Relaxed structures from a DFT study of Zr(NEtMe)4 adsorbed on fluorinated rutile SnO2(110), with 4.7 terminal F and 4.7 bridging F per nm²

They can include metastable forms and reference structures, such as a clean host or a free molecule. Learned potentials proposed many of the starting structures, and made any amorphous part.

A slab (C12F32H32N4O112Sn64Zr), relaxed in r2SCAN+rVV10 with the first 104 atoms held:
257
Lattice="14.4465 0 0 -6.2327 11.8843 0 0 0 38" pbc="T T F"
F 0.001 -0.001 5
F 2.834 1.485 5
F 5.666 2.97 5
F 8.499 4.456 5
F -3.115 5.941 5
F -0.283 7.427 5
F 2.55 8.912 5
F 5.382 10.398 5
F 7.221 0.004 5.769
F 10.053 1.489 5.769
F -1.56 2.974 5.769
F 1.272 4.46 5.769
F 4.104 5.946 5.769
F 6.937 7.431 5.769
F -4.677 8.917 5.769
F -1.844 10.402 5.769
Sn -0.003 0.004 6.896
Sn 2.83 1.49 6.896
Sn 5.662 2.975 6.896
Sn 8.495 4.461 6.896
Sn -3.119 5.946 6.896
Sn -0.287 7.432 6.896
Sn 2.546 8.918 6.896
Sn 5.378 10.403 6.896
O 12.404 0.45 7.004
O 4.869 1.046 7.01
O 0.79 1.935 7.004
O 7.701 2.531 7.01
O 3.623 3.421 7.004
O 10.534 4.017 7.01
O 6.455 4.906 7.004
O -1.08 5.502 7.01
O 9.288 6.392 7.004
O 1.752 6.988 7.01
O -2.326 7.877 7.004
O 4.585 8.473 7.01
O 0.506 9.363 7.004
O 7.417 9.959 7.01
O 3.339 10.848 7.004
O -4.197 11.444 7.01
Sn 8.637 0.747 7.099
Sn 11.469 2.233 7.099
Sn -0.145 3.718 7.099
Sn 2.688 5.204 7.099
Sn 5.52 6.689 7.099
Sn 8.353 8.175 7.099
Sn -3.261 9.661 7.099
Sn -0.429 11.146 7.099
O 7.22 0.006 8.351
O 10.052 1.491 8.351
O -1.562 2.977 8.351
O 1.271 4.463 8.351
O 4.103 5.948 8.351
O 6.936 7.434 8.351
O -4.678 8.919 8.351
O -1.845 10.405 8.351
O -0.003 0.005 8.982
O 2.829 1.491 8.982
O 5.662 2.977 8.982
O 8.494 4.462 8.982
O -3.12 5.948 8.982
O -0.287 7.433 8.982
O 2.546 8.919 8.982
O 5.378 10.404 8.982
Sn 1.414 0.747 10.277
Sn 4.246 2.232 10.277
Sn 7.079 3.718 10.277
Sn 9.912 5.204 10.277
Sn -1.702 6.689 10.277
Sn 1.13 8.175 10.277
Sn 3.963 9.66 10.277
Sn 6.795 11.146 10.277
Sn 7.221 0.004 10.414
O 5.2 0.414 10.362
O 12.073 1.081 10.362
Sn 10.053 1.49 10.414
O 8.033 1.899 10.362
O 0.459 2.567 10.362
Sn -1.561 2.976 10.414
O 10.865 3.385 10.362
O 3.292 4.052 10.362
Sn 1.272 4.461 10.414
O -0.749 4.87 10.362
O 6.125 5.538 10.362
Sn 4.104 5.947 10.414
O 2.084 6.356 10.362
O 8.957 7.024 10.362
Sn 6.937 7.432 10.414
O 4.916 7.842 10.362
O -2.657 8.509 10.362
Sn -4.677 8.918 10.414
O 7.749 9.327 10.362
O 0.176 9.995 10.362
Sn -1.845 10.403 10.414
O -3.865 10.813 10.362
O 3.008 11.48 10.362
O -0.003 0.005 11.594
O 2.83 1.49 11.594
O 5.662 2.976 11.594
O 8.495 4.461 11.594
O -3.119 5.947 11.594
O -0.286 7.433 11.594
O 2.546 8.918 11.594
O 5.378 10.404 11.594
O -1.853 10.397 12.449
O 7.236 0.011 12.453
O 10.066 1.496 12.47
O -1.56 2.976 12.474
O 1.272 4.462 12.471
O 4.102 5.946 12.47
O 6.935 7.431 12.473
O 9.754 8.908 12.465
Sn -0.002 0.006 13.634
Sn 2.83 1.489 13.628
Sn 5.663 2.976 13.628
Sn 8.494 4.46 13.633
Sn 11.325 5.945 13.63
Sn -0.288 7.43 13.621
Sn 2.549 8.919 13.621
Sn 5.382 10.405 13.629
O 12.426 0.415 13.731
O 4.852 1.077 13.709
O 0.813 1.897 13.735
O 7.684 2.564 13.719
O 3.644 3.38 13.739
O 10.514 4.052 13.73
O 6.475 4.867 13.733
O -1.102 5.539 13.729
O 9.305 6.355 13.73
O 1.731 7.027 13.734
O -2.311 7.843 13.716
O 4.567 8.512 13.728
O 0.524 9.33 13.711
Sn -3.277 9.652 13.744
O 7.401 9.995 13.728
O 3.36 10.816 13.719
Sn -0.424 11.148 13.715
O -4.214 11.477 13.715
Sn 8.653 0.755 13.763
Sn 11.475 2.236 13.795
Sn -0.144 3.719 13.785
Sn 2.687 5.204 13.784
Sn 5.519 6.689 13.784
Sn 8.346 8.171 13.792
O -1.843 10.414 15.041
O 7.209 0.005 15.06
O 10.042 1.491 15.119
O -1.558 2.976 15.115
O 1.272 4.46 15.106
O 4.104 5.945 15.104
O 6.936 7.43 15.112
O -4.665 8.927 15.11
O 2.85 1.452 15.732
O 5.679 2.941 15.728
O 8.499 4.439 15.733
O 11.313 5.961 15.728
O -0.309 7.455 15.711
O 2.538 8.947 15.709
O 5.381 10.42 15.724
O -6.217 11.874 15.736
Sn 1.137 8.162 16.921
Sn 3.972 9.659 16.947
Sn 1.415 0.754 16.977
Sn 4.241 2.244 16.959
Sn 7.075 3.719 16.972
Sn 9.908 5.201 16.977
Sn -1.705 6.683 16.953
Sn 6.799 11.148 16.977
O 12.09 1.045 17.133
O 0.487 2.535 17.128
O 10.841 3.416 17.139
O 3.308 4.019 17.119
O -0.766 4.91 17.111
O 6.136 5.498 17.124
O 2.063 6.394 17.094
O 8.978 6.99 17.127
O 4.896 7.877 17.105
O 7.739 9.364 17.132
O 0.183 9.959 17.117
Sn -1.843 10.403 17.05
O 3 11.438 17.145
Sn 0.994 11.878 17.087
O 5.191 0.431 17.183
Sn 10.057 1.49 17.199
O 7.984 1.902 17.19
Sn -1.558 2.977 17.192
Sn 1.27 4.465 17.184
Sn 4.103 5.949 17.18
Sn 6.933 7.43 17.189
O -2.614 8.5 17.163
Sn 9.765 8.913 17.181
O -3.842 10.853 17.193
F 2.856 1.479 18.348
F 5.649 2.967 18.336
F 8.488 4.448 18.334
F -3.115 5.972 18.331
F -0.299 7.476 18.315
F 2.528 8.938 18.3
F 5.364 10.404 18.325
F -6.216 11.882 18.339
F 9.981 1.425 19.123
F -1.56 2.985 19.108
F 1.266 4.527 19.105
F 4.054 5.995 19.101
F 6.938 7.441 19.106
F -4.597 8.927 19.113
F -1.606 10.414 19.144
F 0.863 11.632 19.142
H 1.913 7.442 20.021
H -2.32 8.439 20.151
H 4.832 1.048 20.432
H -3.301 10.772 20.402
H 6.242 2.088 20.598
H 3.143 9.493 20.634
H 0.301 7.206 20.665
Zr -0.19 10.578 20.684
C 1.272 7.648 20.886
N 1.102 9.097 21.026
C 5.569 1.432 21.155
C -2.349 8.357 21.237
H 2.242 10.889 21.184
C 2.351 9.802 21.324
H 8.83 1.285 21.425
H -3.315 7.917 21.49
H -4.288 9.903 21.516
C -3.399 10.537 21.459
H -1.545 7.71 21.584
N 6.283 0.337 21.799
H 1.986 0.584 21.779
N -2.195 9.714 21.832
H 5.005 2.032 21.879
H 1.922 5.889 21.896
H 7.92 2.67 22.019
C 1.897 6.961 22.092
C 8.322 1.697 22.301
H 2.925 7.287 22.251
C -3.569 11.787 22.296
H 2.688 9.642 22.354
H 3.613 0.41 22.457
C 7.231 0.763 22.818
H 1.329 7.137 23.008
H 9.067 1.862 23.081
N -2.112 9.681 23.291
H -3.987 11.565 23.277
H 1.455 11.752 23.251
H -0.532 8.24 23.438
H -4.099 9.064 23.36
H -0.039 9.95 23.378
H 6.676 1.252 23.632
C -0.804 9.261 23.74
H -2.969 7.805 23.852
C -3.178 8.884 23.913
H -0.791 9.309 24.828
C -3.393 9.292 25.361
H -3.56 10.367 25.435
H -4.268 8.777 25.759
H -2.546 9.034 25.997

A slab (C12F32H32N4O112Sn64Zr), relaxed in r2SCAN+rVV10 with the first 104 atoms held:
257
Lattice="14.4465 0 0 -6.2327 11.8843 0 0 0 38" pbc="T T F"
F 0.001 -0.001 5
F 2.834 1.485 5
F 5.666 2.97 5
F 8.499 4.456 5
F -3.115 5.941 5
F -0.283 7.427 5
F 2.55 8.912 5
F 5.382 10.398 5
F 7.221 0.004 5.769
F 10.053 1.489 5.769
F -1.56 2.974 5.769
F 1.272 4.46 5.769
F 4.104 5.946 5.769
F 6.937 7.431 5.769
F -4.677 8.917 5.769
F -1.844 10.402 5.769
Sn -0.003 0.004 6.896
Sn 2.83 1.49 6.896
Sn 5.662 2.975 6.896
Sn 8.495 4.461 6.896
Sn -3.119 5.946 6.896
Sn -0.287 7.432 6.896
Sn 2.546 8.918 6.896
Sn 5.378 10.403 6.896
O 12.404 0.45 7.004
O 4.869 1.046 7.01
O 0.79 1.935 7.004
O 7.701 2.531 7.01
O 3.623 3.421 7.004
O 10.534 4.017 7.01
O 6.455 4.906 7.004
O -1.08 5.502 7.01
O 9.288 6.392 7.004
O 1.752 6.988 7.01
O -2.326 7.877 7.004
O 4.585 8.473 7.01
O 0.506 9.363 7.004
O 7.417 9.959 7.01
O 3.339 10.848 7.004
O -4.197 11.444 7.01
Sn 8.637 0.747 7.099
Sn 11.469 2.233 7.099
Sn -0.145 3.718 7.099
Sn 2.688 5.204 7.099
Sn 5.52 6.689 7.099
Sn 8.353 8.175 7.099
Sn -3.261 9.661 7.099
Sn -0.429 11.146 7.099
O 7.22 0.006 8.351
O 10.052 1.491 8.351
O -1.562 2.977 8.351
O 1.271 4.463 8.351
O 4.103 5.948 8.351
O 6.936 7.434 8.351
O -4.678 8.919 8.351
O -1.845 10.405 8.351
O -0.003 0.005 8.982
O 2.829 1.491 8.982
O 5.662 2.977 8.982
O 8.494 4.462 8.982
O -3.12 5.948 8.982
O -0.287 7.433 8.982
O 2.546 8.919 8.982
O 5.378 10.404 8.982
Sn 1.414 0.747 10.277
Sn 4.246 2.232 10.277
Sn 7.079 3.718 10.277
Sn 9.912 5.204 10.277
Sn -1.702 6.689 10.277
Sn 1.13 8.175 10.277
Sn 3.963 9.66 10.277
Sn 6.795 11.146 10.277
Sn 7.221 0.004 10.414
O 5.2 0.414 10.362
O 12.073 1.081 10.362
Sn 10.053 1.49 10.414
O 8.033 1.899 10.362
O 0.459 2.567 10.362
Sn -1.561 2.976 10.414
O 10.865 3.385 10.362
O 3.292 4.052 10.362
Sn 1.272 4.461 10.414
O -0.749 4.87 10.362
O 6.125 5.538 10.362
Sn 4.104 5.947 10.414
O 2.084 6.356 10.362
O 8.957 7.024 10.362
Sn 6.937 7.432 10.414
O 4.916 7.842 10.362
O -2.657 8.509 10.362
Sn -4.677 8.918 10.414
O 7.749 9.327 10.362
O 0.176 9.995 10.362
Sn -1.845 10.403 10.414
O -3.865 10.813 10.362
O 3.008 11.48 10.362
O -0.003 0.005 11.594
O 2.83 1.49 11.594
O 5.662 2.976 11.594
O 8.495 4.461 11.594
O -3.119 5.947 11.594
O -0.286 7.433 11.594
O 2.546 8.918 11.594
O 5.378 10.404 11.594
O 7.212 0.001 12.456
O 10.062 1.496 12.456
O -1.55 2.982 12.47
O 1.271 4.461 12.473
O 4.104 5.946 12.47
O 6.937 7.43 12.469
O -4.675 8.918 12.473
O -1.855 10.397 12.47
Sn -0.001 0.005 13.63
Sn 2.828 1.489 13.632
Sn 5.658 2.973 13.62
Sn 8.497 4.463 13.618
Sn -3.116 5.949 13.628
Sn -0.287 7.432 13.632
Sn 2.544 8.916 13.623
Sn 5.38 10.404 13.621
O 12.424 0.417 13.719
Sn 8.637 0.748 13.731
O 4.848 1.077 13.716
O 0.809 1.899 13.731
O 7.683 2.565 13.716
O 3.64 3.381 13.728
O 10.519 4.052 13.72
O 6.476 4.865 13.737
O -1.097 5.538 13.728
O 9.311 6.355 13.731
O 1.732 7.025 13.729
O -2.305 7.843 13.73
O 4.564 8.512 13.733
O 0.523 9.328 13.72
O 7.399 9.997 13.728
O 3.356 10.815 13.714
O -4.215 11.479 13.729
Sn 11.482 2.24 13.763
Sn -0.142 3.72 13.794
Sn 2.686 5.203 13.784
Sn 5.52 6.689 13.781
Sn 8.354 8.176 13.781
Sn -3.263 9.66 13.795
Sn -0.44 11.14 13.76
O 7.226 0.007 15.064
O 10.048 1.487 15.067
O 12.875 2.972 15.121
O 1.27 4.461 15.116
O 4.102 5.946 15.102
O 6.937 7.435 15.098
O -4.677 8.92 15.113
O -1.832 10.411 15.122
O -0.007 0.019 15.73
O 2.835 1.472 15.733
O 5.662 2.939 15.711
O 8.517 4.438 15.708
O -3.1 5.935 15.726
O -0.293 7.446 15.734
O 2.526 8.938 15.718
O 5.37 10.43 15.711
Sn 7.068 3.729 16.906
Sn 9.915 5.213 16.94
Sn 3.97 9.644 16.928
Sn 1.412 0.746 16.981
Sn 4.24 2.233 16.965
Sn -1.7 6.691 16.982
Sn 1.132 8.169 16.966
Sn 6.797 11.141 16.953
Sn 7.229 0.007 17.092
Sn 10.05 1.489 17.099
O 8.016 1.932 17.131
O 0.466 2.528 17.148
O 3.313 4.015 17.116
O -0.775 4.9 17.148
O 6.145 5.502 17.086
O 2.07 6.392 17.124
O 8.975 6.984 17.104
O 4.9 7.87 17.104
O -2.632 8.478 17.139
O 7.726 9.359 17.118
O -3.876 10.849 17.144
O 3.026 11.449 17.141
O 5.222 0.459 17.189
O 12.058 1.038 17.176
Sn 12.883 2.977 17.2
O 10.818 3.4 17.171
Sn 1.273 4.461 17.193
Sn 4.105 5.943 17.177
Sn 6.938 7.43 17.171
Sn -4.678 8.917 17.189
O 0.225 9.986 17.183
Sn -1.843 10.403 17.201
F 14.423 0.002 18.333
F 2.843 1.489 18.336
F 5.687 2.994 18.313
F 8.476 4.454 18.31
F 11.311 5.928 18.333
F -0.279 7.449 18.339
F 2.562 8.93 18.323
F 5.36 10.383 18.299
F 7.475 0.138 19.148
F 9.864 1.419 19.142
F 12.767 2.934 19.134
F 1.273 4.457 19.111
F 4.143 5.935 19.1
F 6.943 7.392 19.095
F 9.763 8.903 19.108
F -1.761 10.433 19.13
H 11.802 0.792 20.201
H 9.669 4.231 20.169
H 6.427 1.773 20.332
H 7.62 3.961 20.301
H 1.931 9.968 20.314
H 6.154 11.018 20.331
H 3.935 8.654 20.387
H 0.186 9.898 20.571
H 5.652 8.935 20.664
C 5.589 11.796 20.845
Zr 8.772 0.493 20.863
H 5.47 3.092 20.927
H 10.904 3.28 20.954
C 9.937 3.751 21.104
C 1.15 9.987 21.087
C 6.346 2.485 21.156
C 7.541 3.416 21.239
C 4.683 8.854 21.155
N 4.247 11.335 21.197
N 8.875 2.762 21.388
H 1.334 9.096 21.695
H 12.388 0.16 21.756
H 4.722 7.976 21.803
H 9.988 4.512 21.888
N 1.225 11.219 21.875
H 7.416 4.171 22.021
C 4.323 10.087 21.975
H 6.136 1.934 22.07
H 11.083 1.715 22.217
H -0.808 11.251 22.374
H 3.366 9.935 22.477
N 9.029 2.007 22.669
H 5.074 10.231 22.767
C 0.174 11.304 22.868
C 10.447 1.918 23.069
H 6.466 0.398 23.353
H 7.204 2.597 23.524
H 0.062 9.233 23.535
H 10.778 2.841 23.556
H 10.542 1.079 23.753
C 8.248 2.538 23.812
C 0.254 10.225 23.945
H 8.596 3.554 24.036
H 1.242 10.214 24.411
H -0.493 10.412 24.72
H 8.236 0.599 24.767
C 8.381 1.646 25.035
H 9.347 1.752 25.526
H 7.61 1.921 25.756

A slab (C12F32H32N4O112Sn64Zr), relaxed in r2SCAN+rVV10 with the first 104 atoms held:
257
Lattice="14.4465 0 0 -6.2327 11.8843 0 0 0 38" pbc="T T F"
F 0.001 -0.001 5
F 2.834 1.485 5
F 5.666 2.97 5
F 8.499 4.456 5
F -3.115 5.941 5
F -0.283 7.427 5
F 2.55 8.912 5
F 5.382 10.398 5
F 7.221 0.004 5.769
F 10.053 1.489 5.769
F -1.56 2.974 5.769
F 1.272 4.46 5.769
F 4.104 5.946 5.769
F 6.937 7.431 5.769
F -4.677 8.917 5.769
F -1.844 10.402 5.769
Sn -0.003 0.004 6.896
Sn 2.83 1.49 6.896
Sn 5.662 2.975 6.896
Sn 8.495 4.461 6.896
Sn -3.119 5.946 6.896
Sn -0.287 7.432 6.896
Sn 2.546 8.918 6.896
Sn 5.378 10.403 6.896
O 12.404 0.45 7.004
O 4.869 1.046 7.01
O 0.79 1.935 7.004
O 7.701 2.531 7.01
O 3.623 3.421 7.004
O 10.534 4.017 7.01
O 6.455 4.906 7.004
O -1.08 5.502 7.01
O 9.288 6.392 7.004
O 1.752 6.988 7.01
O -2.326 7.877 7.004
O 4.585 8.473 7.01
O 0.506 9.363 7.004
O 7.417 9.959 7.01
O 3.339 10.848 7.004
O -4.197 11.444 7.01
Sn 8.637 0.747 7.099
Sn 11.469 2.233 7.099
Sn -0.145 3.718 7.099
Sn 2.688 5.204 7.099
Sn 5.52 6.689 7.099
Sn 8.353 8.175 7.099
Sn -3.261 9.661 7.099
Sn -0.429 11.146 7.099
O 7.22 0.006 8.351
O 10.052 1.491 8.351
O -1.562 2.977 8.351
O 1.271 4.463 8.351
O 4.103 5.948 8.351
O 6.936 7.434 8.351
O -4.678 8.919 8.351
O -1.845 10.405 8.351
O -0.003 0.005 8.982
O 2.829 1.491 8.982
O 5.662 2.977 8.982
O 8.494 4.462 8.982
O -3.12 5.948 8.982
O -0.287 7.433 8.982
O 2.546 8.919 8.982
O 5.378 10.404 8.982
Sn 1.414 0.747 10.277
Sn 4.246 2.232 10.277
Sn 7.079 3.718 10.277
Sn 9.912 5.204 10.277
Sn -1.702 6.689 10.277
Sn 1.13 8.175 10.277
Sn 3.963 9.66 10.277
Sn 6.795 11.146 10.277
Sn 7.221 0.004 10.414
O 5.2 0.414 10.362
O 12.073 1.081 10.362
Sn 10.053 1.49 10.414
O 8.033 1.899 10.362
O 0.459 2.567 10.362
Sn -1.561 2.976 10.414
O 10.865 3.385 10.362
O 3.292 4.052 10.362
Sn 1.272 4.461 10.414
O -0.749 4.87 10.362
O 6.125 5.538 10.362
Sn 4.104 5.947 10.414
O 2.084 6.356 10.362
O 8.957 7.024 10.362
Sn 6.937 7.432 10.414
O 4.916 7.842 10.362
O -2.657 8.509 10.362
Sn -4.677 8.918 10.414
O 7.749 9.327 10.362
O 0.176 9.995 10.362
Sn -1.845 10.403 10.414
O -3.865 10.813 10.362
O 3.008 11.48 10.362
O -0.003 0.005 11.594
O 2.83 1.49 11.594
O 5.662 2.976 11.594
O 8.495 4.461 11.594
O -3.119 5.947 11.594
O -0.286 7.433 11.594
O 2.546 8.918 11.594
O 5.378 10.404 11.594
O 7.232 0.011 12.455
O 10.064 1.497 12.47
O -1.561 2.978 12.473
O 1.271 4.465 12.471
O 4.102 5.948 12.471
O 6.935 7.433 12.473
O 9.755 8.911 12.467
O -1.852 10.398 12.452
Sn -0.003 0.005 13.632
Sn 2.828 1.49 13.626
Sn 5.663 2.977 13.626
Sn 8.494 4.462 13.632
Sn 11.324 5.944 13.627
Sn -0.288 7.432 13.617
Sn 2.55 8.92 13.621
Sn 5.381 10.405 13.631
O 12.425 0.415 13.73
O 4.852 1.078 13.715
O 0.811 1.897 13.729
O 7.684 2.565 13.721
O 3.644 3.381 13.734
O 10.514 4.051 13.731
O 6.475 4.868 13.729
O -1.102 5.54 13.733
O 9.305 6.356 13.727
O 1.732 7.029 13.739
O -2.311 7.841 13.715
O 4.568 8.512 13.73
O 0.526 9.329 13.712
Sn -3.275 9.653 13.75
O 7.4 9.995 13.733
O 3.36 10.817 13.716
Sn -0.425 11.147 13.726
O -4.215 11.477 13.718
Sn 8.65 0.755 13.762
Sn 11.474 2.235 13.793
Sn -0.144 3.719 13.784
Sn 2.688 5.204 13.785
Sn 5.52 6.689 13.784
Sn 8.347 8.172 13.793
O 7.217 0.001 15.065
O 10.044 1.482 15.118
O -1.558 2.974 15.114
O 1.273 4.457 15.105
O 4.106 5.945 15.106
O 6.936 7.43 15.115
O -4.665 8.924 15.112
O -1.84 10.4 15.05
O 2.837 1.467 15.722
O 5.676 2.956 15.723
O 8.496 4.449 15.732
O 11.309 5.961 15.723
O -0.308 7.458 15.706
O 2.547 8.953 15.712
O 5.372 10.427 15.731
O -6.224 11.879 15.734
Sn 4.24 2.243 16.946
Sn -1.704 6.681 16.936
Sn 1.14 8.163 16.911
Sn 1.413 0.754 16.969
Sn 7.075 3.722 16.97
Sn 9.906 5.205 16.976
Sn 3.969 9.664 16.963
Sn 6.796 11.152 16.978
Sn 7.212 0.005 17.098
O 5.176 0.433 17.127
O 12.086 1.049 17.143
O 0.483 2.537 17.135
O 10.842 3.421 17.126
O 3.308 4.019 17.125
O -0.764 4.912 17.107
O 6.137 5.501 17.129
O 2.064 6.392 17.091
O 8.982 6.996 17.14
O 4.893 7.88 17.117
O 7.736 9.367 17.132
O 0.193 9.96 17.119
Sn -1.84 10.4 17.07
Sn 10.052 1.496 17.194
O 7.987 1.909 17.171
Sn -1.561 2.98 17.19
Sn 1.271 4.464 17.183
Sn 4.104 5.95 17.183
Sn 6.933 7.433 17.192
O -2.615 8.492 17.171
Sn 9.764 8.921 17.185
O -3.844 10.854 17.177
O 2.989 11.44 17.191
F 0.017 0.001 18.336
F 2.848 1.49 18.33
F 5.663 2.946 18.326
F 8.49 4.45 18.334
F -3.104 5.968 18.33
F -0.277 7.454 18.312
F 2.521 8.914 18.312
F 5.365 10.41 18.335
F 9.992 1.494 19.123
F -1.564 3.01 19.109
F 1.258 4.533 19.109
F 4.059 5.959 19.105
F 6.94 7.442 19.11
F -4.606 8.965 19.12
F -1.61 10.412 19.126
F 0.724 11.754 19.135
H -2.096 7.979 19.772
H 4.286 3.031 20.223
H 1.525 8.162 20.236
H 2.59 10.175 20.241
H -0.548 6.762 20.623
H 3.211 11.774 20.632
H 2.579 1.037 20.709
H -2.902 9.195 20.701
C -2.254 8.332 20.784
Zr -0.402 10.954 20.825
H -3.365 11.204 20.839
H 1.766 6.547 20.852
C 1.364 7.53 21.109
C 2.719 10.892 21.05
C 3.093 0.282 21.307
N 4.529 0.522 21.345
C 4.168 3.014 21.305
N -0.919 8.666 21.328
C -0.115 7.393 21.396
H -2.747 7.549 21.363
H 3.102 3.024 21.53
N 1.431 11.212 21.647
H 4.599 3.939 21.691
H 5.963 1.958 21.806
H 8.14 1.999 21.779
H 3.386 10.434 21.794
C 4.885 1.82 21.925
H 1.947 7.935 21.934
H 2.655 0.29 22.315
H -0.318 6.895 22.347
H 9.585 1.279 22.467
C 8.524 1.455 22.644
N -1.02 9.476 22.591
H -3.118 9.646 22.603
C 7.772 0.142 22.85
H 4.684 1.803 23.01
H 1.025 9.356 23.046
H 6.76 0.353 23.225
C -2.321 9.444 23.311
H 8.428 2.088 23.528
H -2.542 7.282 23.504
C 0.071 9.198 23.535
H 2.039 11.447 23.645
H 0.018 8.194 23.955
H -2.276 10.313 23.971
C -2.625 8.184 24.11
H -0.027 9.922 24.344
H -3.652 8.24 24.471
H -1.976 8.075 24.978
